First-principles data

A sheet of Hf₂Ti₂S₄TeSe₃ (+0.75% uniaxial strain along the shortest lattice vector) was studied in DFT-r2SCAN, where its a equals 7.317 Å, its b lattice parameter equals 12.55 Å, its average nearest-neighbour interatomic distance equals 2.511 Å, its geometric thickness (center to center of the outermost atoms) equals 3.387 Å, its shortest center-to-vertex distance in the Ti coordination polyhedron equals 2.427 Å and its distance from titanium to the furthest atom in its first coordination sphere equals 2.780 Å.